{"compound": "interstitial O atom in the vicinity of the a-Al2O3/a-InGa3Zn2O8 interface", "system": "on the a-InGa3Zn2O8 side, 0.2 Å from interface 1, bonds: 1 O at charge +2, 2 Ga and 2 Zn at charge -2", "method": "TASK", "remark": "one site in one model; a metastable level in HSE06; the glass itself may hold the carrier; the defect moves or rebonds away from this site; its depth differs with its charge; the same calculation in HSE06 missed its lab check", "0/-1 trap level above the valence band edge of amorphous InGa3Zn2O8 [eV]": 0.33}
{"compound": "Zn on Hf's site near the interface of amorphous HfO2 on amorphous InGa3Zn2O8", "system": "1.3 Å into the amorphous HfO2 from interface 2, at a site bonded to 6 O", "method": "hybrid DFT (HSE06)", "remark": "one site in one model; involves a charge at which the stack's own anions bond to each other; not converged with the cell's size; this method missed its lab check", "+2/-2 trap level above the valence band edge of amorphous InGa3Zn2O8 [eV]": 1.44, "EC − Et (+2/-2, a-InGa3Zn2O8) [eV]": 1.42, "+2/-2 trap level above the valence band edge of amorphous HfO2 [eV]": 1.36, "EC − Et (+2/-2, a-HfO2) [eV]": 4.19}